Q: What does r2SCAN on HSE06 geometries give for interstitial Ga in wurtzite GaN [P63mc] (charge +2, spin 1/2, about C3v symmetry, nucleus: N with 4 Ga at 1.95 to 1.97 Å, 2.73 Å from the atom with the most spin, mean of 3 alike) (remark: in a test radical the isotropic part was over 25% off the all-electron value)?
A: The isotropic ¹⁴N hfcc is 35.3 MHz and the ¹⁴N anisotropic hyperfine constant b (A∥ = a + 2b) is 3.89 MHz.

Task: estimate the DD-PBE0 on HSE06 geometries result for interstitial C in beta-Si3N4 [P63/m] (charge -1, spin 1/2, about Cs symmetry, nucleus: N with 3 Si at 1.73 to 1.74 Å, 3.47 Å from the atom with the most spin, mean of 2 alike).
Answer: isotropic ¹⁴N hfcc 2.57 MHz, ¹⁴N anisotropic hyperfine constant b (A∥ = a + 2b) 0.31 MHz, ¹⁴N nuclear quadrupole coupling constant -2.28 MHz and spin density integrated over the atom's Voronoi cell 0.006 electrons

Q: What does r2SCAN on HSE06 geometries give for the complex formed by nitrogen substituting for oxygen and phosphorus substituting for silicon in quartz (SiO2) [P3221] (charge -1, spin 1/2, about C1 symmetry, nucleus: N with 1 P at 1.56 Å and 1 Si at 1.63 Å, part of the defect, 1.56 Å from the atom with the most spin) (remark: this charge is never the stable one; in a test radical the isotropic part was over 25% off the all-electron value)?
A: The isotropic ¹⁴N hfcc is 12.3 MHz and the ¹⁴N anisotropic hyperfine constant b (A∥ = a + 2b) is 2.58 MHz.

Task: estimate the PBEsol on HSE06 geometries result for C on N's site in wurtzite AlN [P63mc] (charge +2, spin 1/2, about Cs symmetry, nucleus: N with 1 C at 1.59 Å and 3 Al at 1.81 to 2.01 Å, 1.59 Å from the atom with the most spin) (remark: this charge is never the stable one; the ground state is unsure).
Answer: isotropic ¹⁴N hfcc 0.60 MHz, ¹⁴N anisotropic hyperfine constant b (A∥ = a + 2b) 5.75 MHz, ¹⁴N nuclear quadrupole coupling constant 4.13 MHz and spin density integrated over the atom's Voronoi cell 0.104 electrons

Task: estimate the PBEsol on HSE06 geometries result for carbon substituting for boron in hexagonal BN (at the measured lattice, charge 0, spin 1/2, about C3v symmetry, nucleus: N with 1 C at 1.41 Å and 2 B at 1.45 Å, 1.41 Å from the atom with the most spin, mean of 3 alike).
Answer: isotropic ¹⁴N hfcc -3.97 MHz, ¹⁴N anisotropic hyperfine constant b (A∥ = a + 2b) 1.52 MHz, ¹⁴N nuclear quadrupole coupling constant 2.15 MHz and spin density integrated over the atom's Voronoi cell 0.036 electrons

Task: estimate the PBEsol on HSE06 geometries result for the complex formed by fluorine substituting for oxygen and a missing silicon atom in sinoite (Si2N2O) (charge -2, spin 1/2, about C1 symmetry, nucleus: N with 2 Si at 1.62 to 1.63 Å, 3.0 Å from the atom with the most spin).
Answer: isotropic ¹⁴N hfcc 24.6 MHz, ¹⁴N anisotropic hyperfine constant b (A∥ = a + 2b) 5.82 MHz, ¹⁴N nuclear quadrupole coupling constant -1.26 MHz and spin density integrated over the atom's Voronoi cell 0.132 electrons

Task: estimate the DD-PBE0 on HSE06 geometries result for the complex formed by nitrogen substituting for carbon and fluorine at an interstitial site in 4H-SiC [P63mc] (4H polytype, charge +1, spin 1/2, on the quasi-cubic site of C, about Cs symmetry, nucleus: N with 3 Si at 1.79 to 1.91 Å and 1 F at 1.95 Å, part of the defect and with the most spin) (remark: this charge is never the stable one).
Answer: isotropic ¹⁴N hfcc 28.9 MHz, ¹⁴N anisotropic hyperfine constant b (A∥ = a + 2b) 33.4 MHz, ¹⁴N nuclear quadrupole coupling constant 2.41 MHz and spin density integrated over the atom's Voronoi cell 0.606 electrons

Task: estimate the PBEsol on HSE06 geometries result for the complex formed by fluorine substituting for oxygen and nitrogen substituting for oxygen in monoclinic HfO2 (charge +1, spin 1/2, on the O site with 3 Hf at a mean 2.08 Å and the O site with 3 Hf at a mean 2.08 Å, about C1 symmetry, nucleus: N with 3 Hf at 2.10 to 2.18 Å, part of the defect and with the most spin) (remark: this charge is never the stable one).
Answer: isotropic ¹⁴N hfcc 13.1 MHz, ¹⁴N anisotropic hyperfine constant b (A∥ = a + 2b) 32.2 MHz, ¹⁴N nuclear quadrupole coupling constant 6.19 MHz and spin density integrated over the atom's Voronoi cell 0.756 electrons

Q: What does PBEsol on HSE06 geometries give for the complex formed by nitrogen substituting for oxygen and hydrogen at an interstitial site in m-ZrO2 (charge +1, spin 1/2, on the O site with 3 Zr at a mean 2.09 Å, about C1 symmetry, nucleus: N with 1 H at 1.03 Å and 3 Zr at 2.21 to 2.37 Å, part of the defect and with the most spin) (remark: this charge is never the stable one)?
A: The isotropic ¹⁴N hfcc is 16.7 MHz, the ¹⁴N anisotropic hyperfine constant b (A∥ = a + 2b) is 31.9 MHz, the ¹⁴N nuclear quadrupole coupling constant is 4.00 MHz and the spin density integrated over the atom's Voronoi cell is 0.630 electrons.

Task: estimate the DD-PBE0 on HSE06 geometries result for the complex formed by nitrogen substituting for arsenic and a missing arsenic atom in zinc-blende GaAs (charge 0, spin 1/2, about C1 symmetry, nucleus: N with 4 Ga at 2.04 to 2.07 Å, part of the defect, 2.07 Å from the atom with the most spin) (remark: this charge is never the stable one).
Answer: isotropic ¹⁴N hfcc 36.1 MHz, ¹⁴N anisotropic hyperfine constant b (A∥ = a + 2b) 3.03 MHz, ¹⁴N nuclear quadrupole coupling constant -0.49 MHz and spin density integrated over the atom's Voronoi cell 0.075 electrons